Simulation summary

crystal, symmetry, system, theory, largest shift of a host atom [Å]
AgAu, "R-3m, No. 166", "neutral interstitial O, 32-atom cell", PBE, 0.316